r²SCAN predicts that Mn5VNb2B2 in P4/mbm has a states at the Fermi level of 0.52 per eV per atom. r²SCAN predicts that HfZrCS in P63mc has a field gradient Vzz (Hf) of 3.57 ×10²¹ V/m², a field gradient's asymmetry (Hf) of 0.00, a quadrupole coupling size (Hf) of 291 MHz, a highest NQR line (Hf) of 62.4 MHz, a field gradient Vzz (Zr) of 0.68 ×10²¹ V/m² and a field gradient's asymmetry (Zr) of 0.00. r²SCAN predicts that RhAgRbF6 in P312 has an electrons per atom (filled shells, Rb 4p) of 6.0, a band centre from the valence band top (filled shells, Rb 4p) of -8.78 eV, an electrons per atom (filled shells, Ag 4d) of 9.9, a band centre from the valence band top (filled shells, Ag 4d) of -1.04 eV, an electrons per atom (filled shells, Rh 4d) of 6.7 and a band centre from the valence band top (filled shells, Rh 4d) of -3.32 eV. r2SCAN+rVV10 predicts that CaI2·2H2O in C2/m has an electron mass (at 13° from the normal to the bc plane) of 0.36 m_e, an electron mass (along b) of 0.50 m_e and an electron mass (at 13° from c) of 0.57 m_e. r²SCAN gives stannous sulfate in P21/c an electron mass within layers of 1.1 m_e, an electron density of states mass of 1.6 m_e, an effective density of conduction states at 300 K of 5.2e+19 per cm³, a distance to the next conduction band of 0.00 eV, a hole mass of 4.7 m_e and a hole mass within layers of 6.9 m_e. r²SCAN gives YHSe in P-6m2 a bulk over shear modulus of 1.30, a longitudinal sound speed of 5.61 km/s, a transverse sound speed of 3.46 km/s, a mean sound speed of 3.81 km/s, a Debye temperature of 444 K and a minimum lattice thermal conductivity of 1.1 W/(m K). r2SCAN+rVV10 shifted to the HSE06 gap gives C10H10ClNO4 in P21/m a refractive index at 589 nm (at 26° from a) of 1.51, a refractive index at 589 nm (at 27° from c) of 1.88 and a refractive index at 589 nm (along b) of 1.96. r2SCAN+rVV10 predicts that Ca4Te2SeS in P2/m has a volume of 27.9 Å³ per atom.